First-principles data

ωB97M-V/SMD//B3LYP-D4 run on the second transition state in the aqueous oxidation of the Ge-Si bond of GeH(SiH3)(OH)-SiH3 (a cluster model of SiGe) by H2O2 with HF, 3 further explicit waters, etchant at 1 mol/L, its parts already together, multistep oxidation; at this point: Ge-O forms, Si-O forms, Ge-Si breaks, O-O breaks and 2 H transfers finished: Wiberg bond order (WBO) of the germanium–silicon bond to the leaving group = 0.20, central Ge atomic charge (IAO) = 0.14 e, IAO atomic charge on the departing Si atom = 1.02 e, Wiberg index for the partially formed Ge-O bond = 0.24